DFT results

compound, symmetry, system, functional, remark, result
beta-InGaO₃, -, neutral O vacancy (V_O), r²SCAN, -, M_tot(with vacancy) − M_tot(pristine) 0.00 μ_B
W₇Mo₂₄Fe, Fm3̄m, (111) surface plane, r²SCAN, -, specific surface energy 3.27 J/m^2
Ca₁₀AlTi₈NbSi₁₀O₅₀, P1̄, -, r2SCAN+U, -, ρ 3.58 g cm⁻³; formation energy ΔE_cp relative to the most competing phases 2 meV per atom
CsSrBr₃ (cesium strontium bromide), Pnma, -, r2SCAN+rVV10, -, elastic shear modulus 7 GPa; Young's modulus E 19 GPa
HfTa₅Mo₆, Immm, magnesium dissolved at low concentration, r²SCAN, -, Mg solution energy E_sol 0.99 eV; heat of solution of magnesium at its solubility limit 1.01 eV; change in crystal volume on incorporating a single magnesium impurity 3.2 Å3
Y3AlO6, Cmc21, -, G0W0@r2SCAN (with r2SCAN's spin-orbit coupling added), -, calculated E_g^dir (G0W0+SOC) 6.88 eV; calculated difference between the direct and fundamental band gaps (G0W0+SOC) 0.14 eV
InSbS₃, Pnma, -, HSE06+D3, -, magnetic moment 0.00 Bohr magnetons per atom
SrPrInO₄, P2₁2₁2₁, (100) surface plane, r²SCAN, -, specific surface energy 1.08 J/m^2
Li₃FeO₃, Pnma, -, r2SCAN+U, -, calculated VBM–CBM gap 3.22 eV
Ti2AlB2, Cmmm, -, r²SCAN, -, elastic shear modulus 159 GPa; Young's modulus E 368 GPa
KGaGe, P6₃/mmc, -, r²SCAN, -, incompressibility 34 GPa
Mg₃Pd₂Ga₉, Immm, -, r2SCAN+rVV10, -, magnetic moment 0.00 Bohr magnetons per atom
ordered Sc₀.₂₅Al₀.₇₅N, Cm, F interstitial defect (Fᵢ), "the study of a defect (r2SCAN, against HSE06's band edges, with one trapped carrier's self-interaction removed)", -, defect formation energy at mid-gap under the most favorable growth conditions 2.83 eV; interstitial formation energy at mid-gap (elemental reference) -1.74 eV
BaSr₂Y₂Cu₂PtO₁₀, Cm, -, r2SCAN+rVV10, -, CBM effective mass 11.72 m₀
Y₆BiS₃, P2₁/m, -, r2SCANh, the magnetic order is undecided, largest atomic magnetic moment 0.15 μ_B; μ_0M 0.06 T
Sc₈CoCu₂, C2/m, -, r²SCAN, -, magnetic moment 0.07 Bohr magnetons per atom
PrNiSi₂, Cmcm, "(110) surface plane, without spin polarization", r²SCAN, -, specific surface energy 1.43 J/m^2
melilite-type Ba₂CdGe₂O₇, -, -, HSE06, -, calculated E_g^dir 4.77 eV
Cs2PbO2, P-1, Li on Pb's site, "the study of a defect (r2SCAN+rVV10, against HSE06's band edges, with one trapped carrier's self-interaction removed)", -, defect formation energy at mid-gap under the most favorable growth conditions 0.96 eV
ZrAl₂Ge, I4/mmm, (101) surface plane, PBEsol, -, work function 4.28 eV
LaCo₂Ga₅, Immm, -, r²SCAN, -, volume per atom 16.8 Å³/atom
Cu4ScRh3(SO4)8, C2/m, -, HSE06, -, volume per atom 13.7 Å³/atom
Sc₃GeTe₂, P3̄m1, -, r2SCAN+rVV10, -, magnetic moment 0.00 Bohr magnetons per atom
Ca24Mg7SnO32, Fmmm, -, r²SCAN, -, formation energy per atom -3.01 eV per atom